Computed values

crystal  symmetry  system  method  remark  result
Cu₄SnPbTe₆  #8  -  MS2  doubtful: it includes the strain energy of another functional's geometry  energy of mixing from Cu2SnTe3 and Cu2PbTe3 in the Imm2 structure -1.385 meV/atom
ZrTaRh2  P4/mmm  -  SevenNet-0 (machine-learned potential)  doubtful: it relaxed to a cell whose proportions differ from the given one's by over 8%  lowest optical phonon at the zone centre (negative if imaginary) -35.67 cm⁻¹
HgSnAsSb  #24  constrained to the CdSnAsSb lattice  AM05  -  density of states within about 0.2 eV of the Fermi level 0.084 states/eV per atom
V₂Mn  #139  -  PET-OMat-S (machine-learned potential)  -  lowest optical phonon at the zone centre (negative if imaginary) 224.7 cm⁻¹